Simulation summary

When Fe6In2Sn3Pb in Imm2, orthorhombic is calculated with r2SCAN (remark: not the ground state), the formation energy is 0.11 eV/atom.
We ran MACE-MPA-0 (machine-learned potential) on K on the Mo site (KMo) in alpha-MoB2 in P6/mmm, hexagonal (1 in 8) and found that its substitution energy is 4.49 eV.
We ran AM05 on the (001) surface of AgCuF3 in Pnma (11.0 Å film) (remark: doubtful) and found that its work function is 6.26 eV.
When HgGeO3 in R-3c is calculated with HSE06, the onset of strong absorption (10 per μm) is 4.118 eV, the reflectance at 589 nm is 13.89 %, the refractive index at 589 nm is 2.188, the extinction coefficient at 589 nm is 0.002, the refractive index at 193 nm is 2.374 and the extinction coefficient at 193 nm is 0.899.